Calculated properties

DFT-PBE gives TiN (strained +4.5% in shear between [001] and [110]) a minimum optical phonon frequency ω_min at the Γ point (imaginary modes negative) of 496.8 cm⁻¹.

DFT-PBEsol gives tetragonal MgZr₂P₃Cl [P4/mmm, tetragonal] a minimum optical phonon frequency ω_min at the Γ point (imaginary modes negative) of 57.78 cm⁻¹.

revPBE gives hexagonal KZnP [P6₃/mmc, hexagonal] (+2% (0001) biaxial strain, out-of-plane dimension fixed) a minimum optical phonon frequency ω_min at the Γ point (imaginary modes negative) of 50.40 cm⁻¹.

DFT-PBE predicts that rhombohedral Sb (-2.25% axial strain along [11̄00] at fixed cross-section) has a minimum optical phonon frequency ω_min at the Γ point (imaginary modes negative) of 100.0 cm⁻¹.

DFT-PBEsol predicts that rhombohedral ZnSnO₃ [R32, rhombohedral] (pressure: 5 GPa) has a minimum optical phonon frequency ω_min at the Γ point (imaginary modes negative) of 109.0 cm⁻¹, an ε∞ (isotropic average) of 4.754 and a long-wavelength refractive index n∞ averaged over polarisation directions of 2.180.

MACE-MPA-0 (machine-learned potential) predicts that rhombohedral BiAs [R3m, rhombohedral] (remark: doubtful: it relaxed to a cell whose proportions differ from the given one's by over 8%) has a minimum optical phonon frequency ω_min at the Γ point (imaginary modes negative) of 121.2 cm⁻¹.

DFT-PBE gives trigonal BaHfS₃ [P3m1, trigonal] a minimum optical phonon frequency ω_min at the Γ point (imaginary modes negative) of 70.34 cm⁻¹.

PET-OMat-S (machine-learned potential) gives hcp Nb a minimum optical phonon frequency ω_min at the Γ point (imaginary modes negative) of -75.03 cm⁻¹.

PET-OMat-S (machine-learned potential) predicts that In4AlN4As [Imm2] has a minimum optical phonon frequency ω_min at the Γ point (imaginary modes negative) of 43.61 cm⁻¹.

PET-OMAD-S (machine-learned potential) predicts that a 2D sheet of GaSb₃SeTe₅ has a minimum optical phonon frequency ω_min at the Γ point (imaginary modes negative) of 20.45 cm⁻¹.

DFT (LDA) gives orthorhombic HfSi [Cmmm, orthorhombic] a minimum optical phonon frequency ω_min at the Γ point (imaginary modes negative) of 90.20 cm⁻¹.

DFT (r2SCAN) gives rhombohedral YAlO₃ [R32, rhombohedral] (under uniaxial strain of -1.2% in the [11̄00] direction) a minimum optical phonon frequency ω_min at the Γ point (imaginary modes negative) of 125.4 cm⁻¹.

MS2 gives rutile SnO2 [P42/mnm] (+3% uniaxial strain along [001]) a minimum optical phonon frequency ω_min at the Γ point (imaginary modes negative) of 117.5 cm⁻¹.

DFT (r2SCAN) gives a 2D sheet of ordered AlSe₀.₅S₀.₅ (isotropic in-plane strain of +2%) a minimum optical phonon frequency ω_min at the Γ point (imaginary modes negative) of 78.15 cm⁻¹.

PET-OMat-S (machine-learned potential) gives hexagonal HfAg₃ [P6₃/mmc, hexagonal] a minimum optical phonon frequency ω_min at the Γ point (imaginary modes negative) of 26.98 cm⁻¹.

Measurements on AlP (zincblende, F-43m) find an electronic permittivity of 7.6 (300 K). DFT-PBEsol predicts that 2H-AlP has a minimum optical phonon frequency ω_min at the Γ point (imaginary modes negative) of 98.88 cm⁻¹ and an ε∞ (isotropic average) of 8.390.